Computed values

Q: What does PBE+D3(BJ) give for the (100) facet of orthorhombic AlAs3Ga2 (Imm2, no. 44) (10.1 Å film)?
A: The ionization energy is 5.0 eV.